| formula | space group | functional | remark | E_f [eV/atom] |
|---|---|---|---|---|
| trigonal Sc2BN3 | P-3m1 | SevenNet-l3i5 (machine-learned potential) | - | -0.72 |
| Ga4PSb3 | Pmm2 | DFT-LDA | doubtful: it includes the strain energy of another functional's geometry | -0.16 |
| tetragonal Zr2SrBaO6 | P4/mmm | DFT (PBEsol) | doubtful | -3.38 |
| ScTaPd2Ge2 | R3m | PET-OMat-S (machine-learned potential) | - | -0.55 |